Simulation summary

* perovskite-phase CaTiO3 with 2 gadolinium substituted for calcium and 1 calcium vacancy for every 8 formula units, lowest-energy configuration found, zero stress, space group Pm, pseudocubic axes with a ≤ b ≤ c: r2SCAN+rVV10 (remark: not checked against measurements; the perovskite cell's tilts and polarity may come from its cation order; the cell is polar, so this may be a frozen ferroelectric's response; includes local shifts around the defects) ionic polarisation using formal charges 18.3 μC cm⁻²
* Sb2Te3 (R-3m, No. 166), tetradymite structure, stretched along [10-10] under uniaxial stress: r2SCAN+rVV10 (remark: past the first instability in r2SCAN+rVV10) smallest antimony–tellurium separation at maximum stress between atoms that were neighbours at zero strain 2.94 Å, max. Sb-Te interatomic distance at max. stress (zero-strain neighbor list) 3.48 Å
* bare hexagonal La2O3(0001), F atom (bonded to C; one of 5 alike) of intact adsorbed hexafluoroacetylacetone (enol), coverage 0.83 per nm²: r2SCAN on r2SCAN+rVV10 geometries (remark: a little less sure, as it converged slowly) QTAIM charge of F in the presence of the core hole, including the hole's charge 0.06 e, screening electrons gained by the adsorbate with the core hole (Bader count, which overstates charge transfer) 0.12
* wurtzite GaN (P63mc, No. 186), scandium–iron defect pair (Sc_Ga–Fe_Ga), charge 0, spin 5/2, about C1 symmetry, nucleus: Ga with 4 N at 1.93 to 1.96 Å, 3.24 Å from the atom with the most spin: hybrid DFT (HSE06) (remark: the isotropic part lacks core polarization) ⁶⁹Ga A-tensor eigenvalue of least magnitude 6.31 MHz, intermediate-magnitude principal value of the ⁶⁹Ga hyperfine tensor 7.00 MHz, ⁶⁹Ga principal hyperfine coupling constant (largest in magnitude) 9.58 MHz
* a-In-Ga-Zn-O (In:Ga:Zn = 4:1:1) containing an O_i defect, site where it relaxes to a peroxide ion at charge 0, O bonded to In (2.15, 2.37 Å) and its partner O to In (2.15, 2.28, 2.38 Å), E_F at the conduction band bottom, against ½O2: HISS (remark: a learned potential made the glass; not checked against measurements, and a related check on crystals missed; one site in one model; includes a lasting rearrangement of the glass) energy of formation for charge state -2 -1.72 eV
* first intermediate in the aqueous cleavage of the Si-N bond of Si(NH2)F2-NHSiH3 (a cluster model of silicon nitride) by HF with H3PO4, 3 further explicit waters, etchant at 1 mol/L, its parts already together, associative path; at this point: adduct: B3LYP-D4/C-PCM Si–N distance to the leaving group 1.706 Å, Si–O distance to the incoming group 1.685 Å, angle between the newly formed bond and the leaving-group bond 124 °
* bare Ta(110), surface Ta atom (bonded to H and 10 Ta, and to B of the adsorbate; level with the adsorbate-free surface's top heavy atom; one of 2 alike) beside reacted B2H6 (split into 2 × BH2 (on Ta) and 2 × H (on Ta)), coverage 0.81 per nm²: r2SCAN+rVV10 (remark: other products may be lower) bonded Ta–H distance 2.03 Å, lower end of the Ta–Ta bond-length range 2.80 Å, largest bonded Ta–Ta distance 3.36 Å, distance from surface Ta to the bonded B atom of the adsorbate 2.46 Å
* ZB GaAs, vacancy–tin defect pair (V_As–Sn_Ga), total magnetic moment 0 μB for q = +2 and 1 μB for q = +1: HISS (remark: one charge is never the lowest (negative U); the carrier changes its orbital on the way; such barriers missed their lab check, and real ones can be far lower) ΔE_b for e⁻ capture (Marcus), initial charge state +2 0.06 eV, classical h⁺ capture barrier (CCD curve crossing, q_initial = +1) 0.62 eV, Marcus barrier for hole capture in charge state +1 0.16 eV
* amorphous indium-gallium oxide (3:1 In:Ga), Ga atom (bonded to 4 O; 3.02 Å from the defect) at an O vacancy holding two H (charge 0; as two H on metals; the missing O was bonded to 2 In and 2 Ga; nearest metals Ga at 1.8 Å, In at 2.3 Å, Ga at 2.5 Å, In at 2.6 Å and Ga at 3.5 Å): DFT (r2SCAN) (remark: not checked against measurements; a learned potential made the glass; with the core hole its sign may differ) initial-state contribution to the Ga 1s binding energy shift from the average over Ga atoms in the defect-free film 0.02 eV, ΔE_B(Ga 1s, initial state) with respect to the same site in the defect-free cell -0.25 eV
* bare cubic TaN(100), distorted, reaction MoO2Cl2 → MoO2Cl* + Cl* (dissociative adsorption), 1.54 nm² surface cell: r2SCAN+rVV10 (remark: its electronic state is in doubt; other bonds change too; the ideal slab's distortion is peculiar to this cell) ZPE correction to the adsorption energy of the unreacted adsorbed state 0.05 eV, zero-point vibrational contribution to the energy of reaction, with the separated reactants as the zero of energy and the product as the final state 0.06 eV
* reaction Sc(N(CH3)2)* → Sc(CH3NCH2)* + H* on Sc/Si-terminated ScSi(010) (axes c < a < b): harmonic transition-state theory on rev-vdW-DF2 (remark: this method missed its lab check on barriers; the barrier may be too low, as DFT didn't follow the whole path) log₁₀ of the forward rate constant k_f (s⁻¹) at 200 °C 7.7, log₁₀ of the forward rate constant k_f (s⁻¹) at 300 °C 8.6, log₁₀ of the forward rate constant k_f (s⁻¹) at 400 °C 9.2, common logarithm of the rate constant of the back reaction in s⁻¹ per site, at 300 °C and unit coverages 3.9
* amorphous In-Ga-Zn-O (In:Ga:Zn = 1:4:1), O atom (neighbours Ga at 1.82 Å (which has 3 O), Ga at 1.84 Å (4 O); 2.78 Å from the defect) at an O vacancy (charge 0; the missing O was bonded to 1 In and 2 Ga; nearest metals Ga at 1.6 Å, Ga at 1.7 Å, In at 2.0 Å, Ga at 3.0 Å and Ga at 3.3 Å), smeared by 1 eV, energy axis anchored to the peak position measured for ZnO: r2SCAN with a full core hole (remark: not checked against measurements; a learned potential made the glass) O K-edge absorption cross section at the 1st of 4 peaks 0.64 Mb, X-ray absorption cross-section σ at the 2nd of 4 O K-edge peaks 1.06 Mb, O K-edge NEXAFS cross section at the 3rd of 4 maxima 0.51 Mb, absolute height of the 4th of 4 oxygen K-edge XAS peaks 0.39 Mb
* bixbyite In2O3, zinc substituting for indium (Zn_In), In site with 6 O ligands, mean bond length 2.19 Å, net spin moment 2 μB when the charge is +1 and 1 μB when it is 0: DFT (r2SCAN) (remark: the same atoms are lower as another defect; the host also self-traps holes; such barriers missed their lab check, and real ones can be far lower) classical h⁺ capture barrier (CCD curve crossing, q_initial = 0) 0.08 eV
* amorphous Si3N4 with 4.3 NH2 and 4.3 NH per nm², reaction N-H* + SiH3(NiPr2) → N-SiH3* + HNiPr2 (first ligand exchange), 1.16 nm² supercell: rev-vdW-DF2//r2SCAN+rVV10 (remark: not checked against measurements; one patch of a glass that a learned potential made) binding energy of the reactant to the surface (negative if bound) -0.63 eV
* otherwise H-covered Si(110), band of the Ge-H stretch of GeH bonded to Ge and two Si (one mode per cell) at the reacting site after the step GeH4(g) → GeH3* + H* (at two bonded surface atoms (bare Ge and bare Ge)), 1.3 nm² cell: DFT (PBEsol) (remark: not checked against measurements; the product may have lower forms; rough, from few k-points) infrared band strength per cell, summed over the two in-plane axes 120 km/mol
* clean Ag(111) surface after uptake of 4.6 H atoms/nm², 0.86 nm² surface cell: rev-vdW-DF2//r2SCAN+rVV10 (remark: r2SCAN+rVV10 missed its lab check on level shifts) work function 4.86 eV, shift in work function (ΔΦ) caused by the surface modification 0.12 eV
* nonpolar o-phase (Pbcn) ZrO2 (010) film with 6 layers of metal ions and vacuum on both sides, indices for (a, b, c) = (5.0, 5.6, 5.2) Å, 2 H2O(ads) per 26 Å² on each side: r2SCAN+rVV10 (remark: not checked against measurements; the Pbcn crystal isn't quite a minimum; it may have no barrier to the lower form; only metastable) surface stress σ_s parallel to the 5.03 Å side of the cell (+ tensile, − compressive) 1.88 N/m, surface stress perpendicular to the 5.03 Å cell edge (tensile positive) -1.29 N/m, surface shear stress magnitude along the 5.03 Å cell vector 0.10 N/m
* Mo5Si3 (I4/mcm, No. 140), structure type W5Si3, tensile axis ∥ [100], other σ_ij = 0: DFT (r2SCAN) transverse strain ε_⊥ orthogonal to [010] and the load under an applied tensile strain of 15% -3.2 %, transverse strain ε_⊥ orthogonal to [010] and the load under an applied tensile strain of 17.5% -3.6 %, transverse strain ε_⊥ orthogonal to [010] and the load under an applied tensile strain of 20% -4.0 %, transverse strain ε_⊥ orthogonal to [010] and the load under an applied tensile strain of 22.5% -4.3 %
* oxygen vacancy occupied by one hydrogen atom in low-density amorphous InGaZnO4 (ρ = 5.53 g/cm³), averaged over sites: r2SCAN + transition-state theory (remark: a learned potential made the glass; not checked against measurements) log10(rate/s⁻¹) at T = 100 °C, metal-bound H hopping to another metal by the lowest-barrier path, charge +1 -4.2, log10(rate/s⁻¹) at T = 250 °C, metal-bound H hopping to another metal by the lowest-barrier path, charge +1 0.8
* reaction RhH(PF3)4(g) + 1/4 O2(g) → Rh(s) + 4 PF3(g) + 1/2 H2O(g): CCSD(T) with measured sublimation enthalpies 298 K reaction enthalpy 0.63 eV
* pristine Ru(0001) slab, band of the antisymmetric deformation of CH3 bonded to C (4 modes per cell) at the reacting site after the step ZnEt2 → ZnEt* + Et*, cell area 1.0 nm²: r2SCAN+rVV10 (remark: not checked against measurements; the product may have lower forms) IR intensity per cell with the field normal to the surface 2.1 km/mol
* initially clean Mo(100) with 7.6 F atoms added per nm², recoil ejection of MoF from the surface, MoF with its shared ligands kicked outward normal to the surface, its Mo bonded to 9 surface Mo and 1 surface F atoms, its F atoms making 1 bonds to surface Mo, Mo 1.52 Å under the uppermost atom, 0.79 nm², 0 K, one run at 8.575 eV recoil: r2SCAN molecular dynamics strongest force attracting the MoF species back towards the surface 5.85 eV/Å, increase in MoF height at maximum force F_max 0.46 Å, emission angle θ with respect to the surface normal as the MoF comes clear 15 °, lateral center-of-mass kinetic energy of MoF upon detachment from the surface 0.05 eV, rotational and vibrational kinetic energy of MoF on leaving the surface 0.03 eV, E_kin of the slab at the instant the ejected MoF clears the surface 0.88 eV
* α-Al2O3 (R-3c, No. 167), zinc–lanthanum defect pair (Zn_Al–La_Al), charge 0, spin 1/2, about C1 symmetry, nucleus: Zn with 4 O at 1.88 to 2.06 Å, part of the defect, 2.43 Å from the atom with the most spin: DD-PBE0 on HSE06 geometries (remark: the isotropic part lacks core polarization) ⁶⁷Zn isotropic hyperfine interaction A_iso -11.0 MHz, ⁶⁷Zn anisotropic hyperfine constant b (A∥ = a + 2b) -0.77 MHz
* H-decorated O vacancy near the interface of amorphous Hf0.5Zr0.5O2 on amorphous SiO2, 1.2 Å from interface 1 on the amorphous Hf0.5Zr0.5O2 side: hybrid DFT (HSE06) (remark: one site in one model; the passivant doesn't stay bonded at the defect; this method missed its lab check) isotropic hyperfine coupling constant A_iso of the 177Hf nucleus with the most spin density, charge state +2 242.3 MHz